Calculations on wurtzite InP ([11-20], [1-100] shear strain component = +2.25%) with PET-OMat-S (machine-learned potential) yield a lowest optical phonon at the zone centre (negative if imaginary) of 52.67 cm⁻¹.
With GGA-PBEsol, we obtain for ordered Hf$_{0.75}$Zr$_{0.25}$O$_{2}$ in Pmm2 a formation energy of -3.51 eV per atom.
With GGA-PBE, we obtain for CePtSi$_{2}$ (cerium platinum silicide) in Cmcm (ε$_{biax}$ = -0.5% in the (100) plane) a longest distance from Si to its first shell of neighbours of 2.439 Å and a strain normal to the (100) plane of 0.465 %.
Calculations on RuIrSe$_{4}$ (ruthenium iridium selenide) in P2/m with LAK yield a density of states within about 0.2 eV of the Fermi level of 1.007 states/eV per atom.